Simulation summary

According to DFT (r2SCAN), O substituting for C (site 1 of 2) in Hf5C3N2 (space group C2/m) (1 in 9) has an average DOS within approximately ±0.4 eV of the Fermi level of 0.213 states/eV per atom.
At the DFT (r2SCAN) level, LiSr₂Ge₃ (space group Pnnm) shows an average DOS within approximately ±0.4 eV of the Fermi level of 0.204 states/eV per atom.
According to DFT (r2SCAN), ZrAl3-type MgPd₃ (remark: doubtful) has an average DOS within approximately ±0.4 eV of the Fermi level of 0.663 states/eV per atom.
At the optB86b-vdW level, AgRh (space group P4/mmm) shows an average DOS within approximately ±0.4 eV of the Fermi level of 1.303 states/eV per atom, a spin polarisation in the vicinity of the Fermi level of -22.60 %, a highest spin magnetic moment among all atomic sites of 0.593 Bohr magnetons, an isotropically averaged Drude plasma energy of 6.407 eV, an intraband plasma energy for polarisation parallel to the basal plane of 6.901 eV and a free-carrier plasma energy in the c direction of 5.281 eV.
According to DFT (r2SCAN), AgTaS3 (space group Cmcm) has an average DOS within approximately ±0.4 eV of the Fermi level of 0.041 states/eV per atom.
At the DFT-LDA level, AgIr₃ (space group Pm3̄m) shows an average DOS within approximately ±0.4 eV of the Fermi level of 1.424 states/eV per atom.
According to DFT (PBEsol), TaVC (space group P3m1) has an average DOS within approximately ±0.4 eV of the Fermi level of 0.511 states/eV per atom.
At the SCAN level, a Bi atom occupying a Ta lattice site (BiTa) in TaWCN (space group Pmm2) (Bi doping level: 25%) shows an average DOS within approximately ±0.4 eV of the Fermi level of 0.270 states/eV per atom.
According to WC, neutral S on the Ta site (STa) in a sheet of TaS₂ (tantalum disulfide) (periodic cell with 36 atoms) has an average DOS within approximately ±0.4 eV of the Fermi level of 0.496 states/eV per atom.
At the DFT (PBEsol) level, a neutral S vacancy (next to 2 Mo and 1 Re) in a sheet of MoReS4 (36-atom cell) shows an average DOS within approximately ±0.4 eV of the Fermi level of 0.326 states/eV per atom.
According to vdW-DF2, Ba2CaIrO6 (space group Fm-3m) (remark: doubtful) has an average DOS within approximately ±0.4 eV of the Fermi level of 0.645 states/eV per atom.
At the DFT (PBEsol) level, In₂NP (space group R3m) shows an average DOS within approximately ±0.4 eV of the Fermi level of 0.109 states/eV per atom.
At the revPBE level, a neutral Hf monovacancy (VHf) in C11b HfPd₂ (27-atom simulation cell, +2.4% equibiaxial strain parallel to (001)) shows an average DOS within approximately ±0.4 eV of the Fermi level of 0.610 states/eV per atom.
According to DFT (PBEsol), a Mn atom occupying a Fe lattice site (MnFe) (site 4 of 6) in Fe₉CoPt₂ (space group P2/m) (Mn doping level: 5.56%) has an average DOS within approximately ±0.4 eV of the Fermi level of 0.833 states/eV per atom, a spin polarisation in the vicinity of the Fermi level of -32.66 %, a total spin magnetic moment of the cell of 54.03 Bohr magnetons and a highest spin magnetic moment among all atomic sites of 3.060 Bohr magnetons.
According to r2SCAN+D3(BJ)-ATM, a neutral W monovacancy (VW) (next to 2 Mo, 2 Ta and 4 W) in TaW₅Mo₂ (space group Pm) (periodic cell with 32 atoms) has an average DOS within approximately ±0.4 eV of the Fermi level of 0.502 states/eV per atom.
At the r2SCAN+rVV10 level, Zr₂CN (space group P4/mmm) shows an average DOS within approximately ±0.4 eV of the Fermi level of 0.245 states/eV per atom.